First-principles data

When the Shockley partial with its Burgers vector at 30° to the dislocation line in cubic GaAs (space group F-43m) (Burgers vector 1/6⟨112⟩, line along ⟨110⟩, glide plane (111), core structure: glide set, with its core atoms paired along the line, dipole array with cores 19 Å apart) is calculated with HSE06 on r2SCAN geometries (remark: this method missed its lab check), the highest filled level above the bulk valence band (over both cores, with a bulk gap of 1.36 eV) is 0.12 eV and the lowest empty level above the bulk valence band (over both cores, with a bulk gap of 1.36 eV) is 1.27 eV.

When trifluoroacetylacetone (enol) adsorbed on bare Mo(110) (coverage 0.89 per nm², intact) is calculated with r2SCAN+rVV10, the deformation energy of the surface is 0.30 eV, the deformation energy of the adsorbate is 3.71 eV, the interaction energy of the deformed adsorbate and surface is -7.21 eV and the nonlocal dispersion term of the adsorption energy is -0.77 eV.